First-principles data

Calculations on an O vacancy near the interface of amorphous Al$_{2}$O$_{3}$ on one-layer MoS$_{2}$ (at a depth of 6.2 Å in amorphous Al$_{2}$O$_{3}$ from interface 1, 3-fold coordinated by Al) with HISS (remark: one site in one model; one charge is only metastable; the same calculation in HSE06 missed its lab check) yield a Fermi level at the +1/0 charge-state crossover, relative to the monolayer MoS$_{2}$ VBM of 2.80 eV.
With TASK, we obtain for an O vacancy near the interface of amorphous SiO$_{2}$ on one-layer MoS$_{2}$ (a-SiO$_{2}$ side of interface 1, d = 1.8 Å) (remark: one site in one model; one charge is only metastable; includes a wider rearrangement of the stack; the same calculation in HSE06 missed its lab check) a Fermi level at the +2/0 charge-state crossover, relative to the monolayer MoS$_{2}$ VBM of -0.46 eV and a Fermi level at the +1/0 charge-state crossover, relative to the monolayer MoS$_{2}$ VBM of -1.06 eV.